First-principles data

The (100) surface of GaAl2PAs2 (Imm2) (8.0 Å film) was studied in PET-MAD-S 1.6+D3(BJ) (machine-learned potential), where its surface energy equals 0.99 J m⁻².
The (100) facet of B11 TiAg (7.3 Å film) was studied in SevenNet-0 (machine-learned potential), where its surface energy equals 1.43 J m⁻².
Within DFT (PBE), the (110) facet of galena (lead sulfide) (Fm-3m, cubic) (16.7 Å film) (remark: doubtful: it includes the strain energy of another functional's geometry) is found to have a surface energy of 0.41 J m⁻².
The (100) facet of β-AlGaO3 (5.9 Å film) was studied in PET-MAD-S 1.6+D3(BJ) (machine-learned potential), where its surface energy equals 0.96 J m⁻².
The (111) surface of Co (Fm-3m) (10.2 Å film) was studied in DFT-LDA (remark: doubtful: it includes the strain energy of another functional's geometry), where its surface energy equals 2.67 J m⁻². Experiment gives Co (Fm-3m) a mean surface energy of 1.95 J/m² (solid-vapour, near melting point).
The (001) facet of rocksalt indium nitride (11.6 Å film) was studied in PW91, where its surface energy equals 0.82 J m⁻².
Within DFT (PBE), the (100) facet of tetragonal diplatinum silicide (3.9 Å film) (remark: doubtful: it includes the strain energy of another functional's geometry) is found to have a surface energy of 1.51 J m⁻².
The (001) surface of ZrO2 (Pnma) (14.5 Å film) was studied in r2SCAN meta-GGA, where its surface energy equals 0.86 J m⁻². Experiment gives ZrO2 (amorphous) a mean surface energy of 0.5 J/m² (surface in air, drop solution calorimetry).